DFT results

Calculations on scandium on the silicon site (ScSi) in 3C-SiC (3C polytype, charge 0, spin 1/2, about C3v symmetry, nucleus: Sc with 4 C at 2.10 to 2.17 Å, part of the defect, 2.17 Å from the atom with the most spin) with r2SCAN on HSE06 geometries (remark: not checked against measurements) yield a nuclear quadrupole coupling constant of ⁴⁵Sc of -15.6 MHz.